Calculations on the Σ9(221)[1-10] STGB in CsCl-type NiAl with Ni substituted for Al (segregant areal density 1.35 nm^-2) with r2SCAN (remark: not checked against measurements; a lower structure may exist) yield a minimum E_seg with respect to an equivalent bulk NiAl site (negative if bound) of -0.28 eV.